Simulation summary

Compound & System & Theory & Remark & Result \\
\hline
amorphous In-Ga-Zn oxide (In:Ga:Zn = 10:1:1) & O atom (bonded to 3 In and 1 Zn; 2.80 Å from the defect) at an O vacancy (charge 0; the missing O was bonded to 4 In; nearest metals In at 1.5 Å, In at 1.9 Å, In at 2.4 Å, In at 2.6 Å and In at 3.7 Å) & DFT (r2SCAN) & such values missed their lab check; a learned potential made the glass; includes a lasting rearrangement of the glass; the sign means little, as η is near 1 & ¹⁷O quadrupole coupling constant (C_Q) 2.24 MHz; asymmetry parameter η of the electric field gradient tensor 0.90 \\
In-Ga-O in the amorphous phase (In:Ga at. ratio 1:5) & O atom (bonded to 1 In and 2 Ga; 3.50 Å from the defect) at interstitial H (charge -1; as a hydroxyl; nearest metals Ga at 2.2 Å, Ga at 2.4 Å, In at 2.7 Å, In at 3.0 Å and Ga at 3.2 Å) & LAK on r2SCAN geometries & such values missed their lab check; a learned potential made the glass; metals trap two of the electrons, and in HSE06 such forms are almost never as stable as charge +1; includes a lasting rearrangement of the glass & ¹⁷O quadrupole coupling constant (C_Q) 3.83 MHz \\